Simulation summary

substitutional Cr on the Te site in freestanding 2H-MoTe2 monolayer
functional: dielectric-dependent range-separated hybrid r2SCAN
highest stable charge: 1 e
lowest stable charge: -1 e

P_Si in TiSi2(111) (C54 phase, Si termination, depth 3.1 Å), c > b > a cell setting
functional: rev-vdW-DF2
remark: this method missed its lab check on pure metals; the clean surface is partly reconstructed
substitution energy (P taken from gaseous PH3 minus 3/2 H2, Si returned to solid Si): -0.62 eV
segregation energy (from the like site 4.4 Å deep, negative if this site is favored): 0.03 eV

stepped Si(001)-(2×1) with rebonded SB steps, H-terminated except at the reaction site, reaction BH3(g) → BH2* + H* (dissociative adsorption) at the two atoms of the upper terrace's last dimer (bare Si and bare Si), slab model with a 4.73 nm² lateral cell
functional: r2SCAN+rVV10
remark: this method missed its lab check on barriers
activation barrier (from the adsorbed state): 0.08 eV
transition-state energy (relative to the separated reactants): -2.16 eV
reverse barrier: 0.03 eV

monoclinic HfO2(-111) hydroxylated to 2.3 bridged and 2.3 terminal OH groups/nm², O atom (in C8H11O2Si; bonded to C and Si, and to Hf of the surface; one of 2 alike) of the adsorbed product of the step O-H* + SiPh(OMe)3 → O-SiPh(OMe)2* + MeOH, adsorbate coverage of 0.76 per nm²
functional: PBEsol ΔSCF on r2SCAN+rVV10 geometries
remark: not checked against measurements; the product may have lower forms
core-level O 1s binding-energy shift (relative to O bonded to C and Si in gaseous SiPh(OMe)3): -0.74 eV

Cl at the Σ11 (113)[1-10] symmetric tilt grain boundary in bcc Mo, one solute atom per 0.99 nm²
functional: r²SCAN
remark: this method missed its lab check
segregation energy from a substitutional site in bulk Mo (negative if bound) (most stable site): -2.59 eV

amorphous Al2O3 with 7.2 OH per 100 Å² of surface, reaction [C8H17S]* + MoCl5 → Cl* + [C8H17S]MoCl4 at a full inhibitor layer of 1-octanethiol (bound by OctSH + OH* → C8H17S* + H2O; 4.5 per nm²), less one molecule per cell,, surface cell area 1.11 nm², p = 10 Pa
functional: transition-state theory on rev-vdW-DF2//r2SCAN+rVV10
remark: not checked against measurements; from a constrained structure, not a true saddle; one patch of a glass that a learned potential made; the slab has a lower form; the true top may be higher; with estimated vibrations
Arrhenius activation energy of the reaction from the adsorbed state (400 °C): 0.63 eV
log10 of the rate constant of the reaction from the adsorbed state in s⁻¹ (400 °C): 8.5
log10 of the reaction probability per collision (400 °C): -3.3

a-C:H with a hydrogen content of 36 at.% (simulation cell C96H54), one Ne atom, single-cell bottleneck, center-to-nearest-atom distance 1.89 Å in the pristine glass, closest approach 1.99 Å between Ne and H, evaluated at the transition state
functional: r2SCAN+rVV10
remark: the glass is a bond-switching model
Bader charge of Ne: -0.04 e
largest displacement of an atom of the glass: 0.19 Å
strain energy of the glass: 0.08 eV

interstitial O in amorphous In-Ga-Zn-O with an In:Ga:Zn atomic ratio of 2:1:2, local structure when q = 0: peroxide unit, one O bound to Zn/In at 1.95/2.14 Å, the other to In/In at 2.17/2.34 Å, E_C − E_F = 0, energy referred to ½O2
functional: HSE
remark: a learned potential made the glass; not checked against measurements, and a related check on crystals missed; a single hole may be bound too weakly; one site in one model
formation energy (charge -1): 0.81 eV

the reaction RuCp2* → Ru(cyclo[CCHCHCHCH])(Cp)* + H* on Ru/Si-terminated CsCl-type RuSi(110)
functional: harmonic transition-state theory on r2SCAN+rVV10//rev-vdW-DF2
remark: the same calculation in rev-vdW-DF2 missed its lab check on barriers; the barrier may be too low, as DFT didn't follow the whole path
log10 of the forward rate constant in s⁻¹ (200 °C): 9.4
log10 of the forward rate constant in s⁻¹ (300 °C): 9.9
log10 of the forward rate constant in s⁻¹ (400 °C): 10.2
log10 of the backward rate constant in s⁻¹ (300 °C, per site at unit coverages): 0.6
log10 of the reaction probability per collision from the gas (300 °C): -0.4

the reaction Ru(EtCp)* → Ru* + (EtCp)* on Ru(10-11)
functional: RPBE//rev-vdW-DF2
remark: an earlier saddle may be higher; only an estimate, as no saddle converged
activation barrier from the adsorbed reactant: 1.39 eV

reaction SiH3F + H2O → HF + SiH3(OH) in aqueous solution, pure water as a continuum only, non-dissociated solutes at 1 mol/L
functional: LC-ωPBE-D3(BJ)/SMD//B3LYP-D4
remark: checked against only a few measurements; the continuum hydrates HF too weakly
Gibbs energy of reaction at 25 °C: 31.3 kJ/mol

clean Ge(001)-2×1, band of the rock of SiH3 bonded to Si (2 modes per cell) at the reacting site after the step Si2H6(g) → Si2H5* + H* (at neighbouring atoms of two dimers in one row (bare Ge and bare Ge)), 2.6 nm² cell
functional: r2SCAN+rVV10
remark: the product may have lower forms
harmonic wavenumber of the band's lowest mode: 488 cm-1
harmonic wavenumber of the band's highest mode: 511 cm-1
harmonic wavenumber (as seen by a field normal to the surface): 489 cm-1
harmonic wavenumber (as seen by a field parallel to the surface): 510 cm-1

the gas-phase reaction Si(nBu)(NMe2)3 → Si(NMe2)3 + nBu
functional: a collision-limit estimate on ωB97M-V//PBE0-D3(BJ)
remark: not checked against measurements
log10 of an upper bound on the high-pressure rate constant in s⁻¹ (200 °C): -20.8
log10 of an upper bound on the high-pressure rate constant in s⁻¹ (300 °C): -13.4
log10 of an upper bound on the high-pressure rate constant in s⁻¹ (400 °C): -8.2

SiGe (F-43m) with P on 3.12% of the Ge sites (7.3×10²⁰ cm⁻³), ordered alloy, periodic array of neutral dopants, at the undoped r2SCAN lattice, no spin-orbit coupling
functional: r²SCAN
remark: not checked against measurements
Fermi level above the conduction band edge: 0.220 eV

surface-bound CNH on IrSi (011) in the b < a < c axis setting, Si-terminated
functional: RPBE//rev-vdW-DF2
remark: the same calculation in rev-vdW-DF2 missed its lab check
formation energy (against CH4(g), NH3(g) and H2(g)): 2.26 eV

polar orthorhombic (Pca21) Hf0.75Zr0.25O2, stress-free, one quasi-random Hf24Zr8O64 cell, single domain, axis 1 the long one and 3 along the polarization as counted from fluorite
functional: HSE
remark: not checked against measurements
piezoelectric constant d33: -1.7 pm/V
piezoelectric constant d31: -3.8 pm/V
piezoelectric constant d32: -1.7 pm/V
piezoelectric constant d15: -3.4 pm/V
piezoelectric constant d24: 5.8 pm/V
piezoelectric constant d33,f of a clamped film (along c): -3.21 pm/V

AlEt3 adsorbed on amorphous SiO2 with 4.1 Si-CH3 per nm², molecular adsorbate, areal density 0.69 nm⁻²
functional: r2SCAN+rVV10
remark: one small patch, and a learned potential made the glass; at best metastable, as a reacted form is lower in r2SCAN+rVV10
deformation energy of the surface: 0.14 eV
deformation energy of the adsorbate: 0.31 eV
interaction energy of the deformed adsorbate and surface: -1.44 eV
nonlocal dispersion term of the adsorption energy: -0.48 eV

amorphous phase of In-Ga-Zn-O with 1:1:4 cation stoichiometry, O atom (bonded to 1 Ga and 3 Zn; 3.09 Å from the defect) at interstitial H (charge +1; as a hydroxyl; nearest metals Zn at 2.3 Å, Ga at 2.4 Å, Ga at 2.7 Å, Zn at 2.8 Å and Zn at 3.2 Å)
functional: LAK on r2SCAN geometries
remark: such values missed their lab check; a learned potential made the glass; includes a lasting rearrangement of the glass
quadrupole coupling C_Q of ¹⁷O: -2.40 MHz

gaseous ReO, name: rhenium monoxide
functional: ωB97X-D3(BJ)
remark: a ground state's spin is unsure; lacks the spin-orbit correction
zero-point energy: 0.067 eV
harmonic wavenumber: 1073 cm-1

elementary step SiHCH3* + * → SiCH3* + H* on TaSi2(10-12) with Si termination
functional: rev-vdW-DF2
Si-H distance in the transition state (breaking bond): 2.01 Å
magnitude of the transition state's imaginary frequency (rigid slab): 373 cm-1
net Bader charge on the adsorbate in the transition state: -0.35 e
zero-point correction to the forward barrier: -0.06 eV

bare W(110) versus amorphous SiO2 with 4.1 OH per nm², initial uptake of dichlorobis(cyclopentadienyl)hafnium after the inhibitor acetylacetone (enol) (100 Pa; a layer with a one-molecule gap in each cell wherever it stays), precursor at 10 Pa
functional: transition-state theory on optB88-vdW//r2SCAN+rVV10 (no better than guessing on published processes)
remark: r2SCAN+rVV10 missed its lab check on sticking probabilities; first steps on ideal surfaces, not a film's selectivity; one patch of a glass that a learned potential made; the limits are for a further step that takes 1 s or no time; the reference surface relaxed to a lower form; the slab has a lower form; this approach missed its lab check on selectivity; uptake on SiO2 may be too low; uptake on W(110) may be too high
lower limit of log10 of the uptake rate on W(110) over that on SiO2 (150 °C): 0.0
upper limit of log10 of the uptake rate on W(110) over that on SiO2 (150 °C): 1.1

β-Si3N4(0001) with 6.0 NH2 and 6.0 NH per nm², C atom (in C10H24MoN3; bonded to 3 H and N; one of 2 alike) of the adsorbed product of the step N-H* + Mo(NtBu)2(NMe2)2 → N-Mo(NtBu)2(NMe2)* + HNMe2, coverage 0.67 per nm²
functional: r2SCAN on r2SCAN+rVV10 geometries
remark: the product may have lower forms
Bader charge of C (ground state): 0.39 e
Bader charge of C (with the core hole, counting its charge): -0.76 e
adsorbate's gain of Bader electrons with the core hole (which overstates the charge transfer): 0.13
range of the initial-state C 1s shifts over the like atoms (highest less lowest): 0.11 eV

phosphosilicate glass (P/Si molar ratio 0.125, simulated as Si32P4O74), reaction P=O + HF → P(F)-OH of one molecule with one P=O bond, selected typical bond: 1.45 Å, bonds from target P to O: 1.45, 1.55, 1.55 and 1.59 Å, coordination of the double-bond O: 1 P
functional: PBE0-D3(BJ) on r2SCAN+rVV10 geometries
remark: not checked against measurements; the glass is a bond-switching model
energy of the molecule beside the bond before it reacts (relative to the free gas and the empty glass): -0.63 eV

Hf0.5Zr0.5O2:Te (Pca2₁, Te on 6.25% of cation sites), unstressed, disorder represented by a single Hf15Zr15Te2O64 quasirandom cell
functional: r2SCAN+rVV10
mean Born effective charge of Te: 5.49 e
mean Born effective charge of Hf: 5.28 e
mean Born effective charge of Zr: 5.35 e
mean Born effective charge of O: -2.66 e

perovskite SrHfO3 with 1 Al and 1 Ta both substituting for Hf per 8 formula units, most stable configuration found, cell and ions fully relaxed, P-1 symmetry
functional: GGA-PBEsol
remark: not checked against measurements
calculated band gap: 3.4 eV

TiN(100) (bare) versus OH-terminated a-HfO2 at 6.7 per nm², initial uptake of MoO2Cl2 after the inhibitor acetylacetone (enol) (100 Pa; a layer with a one-molecule gap in each cell wherever it stays), precursor pressure at the surface 10 Pa
functional: transition-state theory on optB88-vdW//r2SCAN+rVV10 (no better than guessing on published processes)
remark: r2SCAN+rVV10 missed its lab check on sticking probabilities; first steps on ideal surfaces, not a film's selectivity; one patch of a glass that a learned potential made; this approach missed its lab check on selectivity; uptake on HfO2 is rough; uptake on TiN(100) is rough
log10 of the uptake rate on TiN(100) over that on HfO2 (250 °C): 0.0

dissociative electron attachment to gas-phase SiFBr2I yielding I⁻ and SiFBr2
functional: r2SCAN-D4//ωB97X-D3(BJ)
remark: not checked against measurements
thermochemical threshold energy at 0 K: -0.01 eV

third transition state in the aqueous cleavage of the Ge-Ge bond of Ge(OH)3-GeH3 (a cluster model of germanium) by HF, 3 further explicit waters, etchant at 1 mol/L, associative path; at this point: H transfer
functional: ωB97M-V/SMD//B3LYP-D4
intrinsic atomic orbital charge on the central Ge: 1.86 e
intrinsic atomic orbital charge on the leaving Ge: -0.17 e

gas-phase reaction Si(NEt2)(OMe)3 → SiH(OMe)3 + EtN=CHMe
functional: transition-state theory on PBE0-D3(BJ)
remark: not checked against measurements
log10 of the high-pressure rate constant in s⁻¹ (200 °C): -20.6
log10 of the high-pressure rate constant in s⁻¹ (300 °C): -14.7
log10 of the high-pressure rate constant in s⁻¹ (400 °C): -10.5

surface reaction CH3NCH2_ads → CH3N_ads + CH2_ads at the Ni/Si-terminated (111) surface of NiSi
functional: harmonic transition-state theory on RPBE//rev-vdW-DF2
log10 of the forward rate constant in s⁻¹ (200 °C): 2.6
log10 of the forward rate constant in s⁻¹ (300 °C): 4.6
log10 of the forward rate constant in s⁻¹ (400 °C): 6.1
log10 of the backward rate constant in s⁻¹ (300 °C, per site at unit coverages): 1.4
log10 of the reaction probability per collision from the gas (300 °C): -1.4

isolated Rh atom on substrate-free 1H-NbS2 single layer with a through-thickness S divacancy, one S atom missing from each face at the same lateral site
functional: rev-vdW-DF2
remark: the same calculation in r2SCAN+rVV10 missed its lab check
binding energy (at its deepest site, against the free atom, positive if bound): 6.64 eV
energy relative to the free atom (at the transition state for passing through): -5.08 eV
energy relative to bulk Rh (at its deepest site): -0.53 eV
energy relative to bulk Rh (at the transition state for passing through): 1.03 eV
energy relative to an adatom on the pristine sheet (at its deepest site): -1.74 eV
energy relative to an adatom on the pristine sheet (at the transition state for passing through): -0.18 eV

zinc-blende gallium arsenide, Mo at the Ga position, net charge: +1, unpaired electrons: 2, free-carrier scattering omitted
functional: HSE06 (partly with r2SCAN force constants) + T-matrix and Boltzmann transport
remark: the same calculation in r2SCAN missed its lab check on dopants that give free carriers; the defect's scattering is probably a little low; leaves out scattering by the defect's spin or reorientation; from a small supercell, whose images affect the defect strongly
threshold defect concentration (lowering the lattice thermal conductivity at 300 K by 10%): 2.4e+19 cm⁻³
threshold defect concentration (lowering the lattice thermal conductivity at 300 K by 50%): 3.6e+20 cm⁻³